r2SCAN on HSE06 geometries gives Zn on Si's site next to interstitial Co in diamond cubic Si (space group Fd-3m) (charge 0, spin 1/2, about Cs symmetry, nucleus: Si with 3 Si at 2.33 to 2.35 Å, 1 Co at 2.59 Å and 1 Zn at 2.60 Å, 2.59 Å from the atom with the most spin) (remark: the ground state is unsure; may be spin-contaminated; the isotropic part lacks core polarization) an isotropic ²⁹Si hyperfine coupling a of 41.7 MHz and an axial ²⁹Si hyperfine coupling b (A∥ = a + 2b) of 21.6 MHz. HSE06 gives Ru_{Si} in 4H-silicon carbide (4H polytype, charge -1, spin 1/2, on the hexagonal site of Si, about Cs symmetry, nucleus: Si with 4 C at 1.86 to 1.90 Å, 3.09 Å from the atom with the most spin) (remark: the isotropic part lacks core polarization) an isotropic ²⁹Si hyperfine coupling a of -21.5 MHz and an axial ²⁹Si hyperfine coupling b (A∥ = a + 2b) of -1.37 MHz. HSE06 gives a Mg_{Si}-S_{O} pair in α-quartz silicon dioxide (charge -1, spin 1/2, about C1 symmetry, nucleus: Si with 3 O at 1.61 Å and 1 S at 2.08 Å, 2.08 Å from the atom with the most spin) (remark: the isotropic part lacks core polarization) an isotropic ²⁹Si hyperfine coupling a of 25.9 MHz and an axial ²⁹Si hyperfine coupling b (A∥ = a + 2b) of -1.37 MHz. r2SCAN on HSE06 geometries gives Coᵢ in zinc-blende Si₀.₅Ge₀.₅ (an ordered alloy, charge +1, spin 1, about Td symmetry, nucleus: Si with 4 Ge at 2.40 to 2.44 Å and 1 Co at 2.45 Å, 2.45 Å from the atom with the most spin, mean of 4 alike) (remark: the isotropic part lacks core polarization) an isotropic ²⁹Si hyperfine coupling a of -10.4 MHz and an axial ²⁹Si hyperfine coupling b (A∥ = a + 2b) of 1.32 MHz. r2SCAN on HSE06 geometries predicts that Se on N's site in β-Si3N4 (space group P63/m) (charge +2, spin 1/2, on the N site with 3 Si at a mean 1.73 Å, about C3h symmetry, nucleus: Si with 4 N at 1.72 to 1.78 Å, 3.39 Å from the atom with the most spin, mean of 6 alike) (remark: the isotropic part lacks core polarization) has an isotropic ²⁹Si hyperfine coupling a of 6.90 MHz and an axial ²⁹Si hyperfine coupling b (A∥ = a + 2b) of -0.48 MHz. r2SCAN on HSE06 geometries predicts that B on Si's site next to N on O's site in HfSiO4 (space group I41/amd) (charge -1, spin 1/2, about Cs symmetry, nucleus: Si with 4 O at 1.62 to 1.63 Å, 4.12 Å from the atom with the most spin) (remark: the isotropic part lacks core polarization) has an isotropic ²⁹Si hyperfine coupling a of 1.17 MHz and an axial ²⁹Si hyperfine coupling b (A∥ = a + 2b) of -0.20 MHz. PBEsol on HSE06 geometries gives Mn_{Si} in sinoite (disilicon dinitride oxide) (charge +1, spin 1, about C1 symmetry, nucleus: Si with 1 O at 1.61 Å and 3 N at 1.71 to 1.76 Å, 3.12 Å from the atom with the most spin) (remark: the isotropic part lacks core polarization) an isotropic ²⁹Si hyperfine coupling a of -8.37 MHz and an axial ²⁹Si hyperfine coupling b (A∥ = a + 2b) of -1.07 MHz.